Calculated properties

orthorhombic PtNiGe₂ (space group Pmc2₁, no. 26) / DFT (LDA) / ρ 11.60 g/cm3 / mean nearest-neighbour distance 2.373 Å / lattice parameter along the a axis 3.531 Å / lattice constant b 5.928 Å / lattice parameter c 5.461 Å / average Pt-site bond length (10 nearest neighbors) 2.675 Å
rhombohedral Ga₃PO₇ (space group R3m, no. 160) / DFT-PBEsol / ρ 4.786 g/cm3 / mean nearest-neighbour distance 1.718 Å / lattice parameter along the a axis 7.916 Å / lattice parameter c 6.755 Å / average Ga-site bond length (4 nearest neighbors) 1.885 Å [expt.: density = 4.807 g/cm³ (single crystal, 293 K, X-ray density, single-crystal XRD), a = 7.897, c = 6.757 Å (single crystal, 293 K, single-crystal XRD)]
CaSrF4 (space group R-3m) / DFT-PBEsol / ρ 3.849 g/cm3 / mean nearest-neighbour distance 2.378 Å / lattice parameter along the a axis 3.967 Å / lattice parameter c 19.35 Å / average Ca-site bond length (8 nearest neighbors) 2.386 Å
indium phosphide, +0.75% uniaxial deformation along [110] / DFT-r2SCAN / ρ 4.689 g/cm3 / mean nearest-neighbour distance 2.557 Å / shortest center-to-vertex distance in the P coordination polyhedron 2.557 Å / first-shell P bond distance (max.) 2.562 Å / average Poisson strain -0.216 % [expt.: unstrained InP (cubic, F-43m): density = 4.79 g/cm³]
orthorhombic VMo₂NiSi₂ (space group Pmma, no. 51) / DFT-PBE / ρ 7.327 g/cm3 / mean nearest-neighbour distance 2.445 Å / lattice parameter along the a axis 4.934 Å / lattice constant b 3.700 Å / lattice parameter c 8.880 Å / average Mo-site bond length (4 nearest neighbors) 2.580 Å
hexagonal NaSmNi₄Si₂ (space group P6̄m2, no. 187) / DFT-PBEsol / ρ 5.790 g/cm3 / mean nearest-neighbour distance 2.444 Å / lattice parameter along the a axis 3.944 Å / lattice parameter c 9.887 Å / average Sm-site bond length (14 nearest neighbors) 3.141 Å
orthorhombic ordered Si₀.₂₅Ge₀.₇₅O₂ (space group Cmmm, no. 65) / DFT-PBE / ρ 5.621 g/cm3 / mean nearest-neighbour distance 1.842 Å
trigonal MgCoO₂ (space group P3m1, no. 156) / DFT-PBE (remark: not the ground state) / ρ 3.982 g/cm3 / mean nearest-neighbour distance 1.977 Å / lattice parameter along the a axis 3.273 Å / lattice parameter c 10.36 Å / average Co-site bond length (4 nearest neighbors) 1.987 Å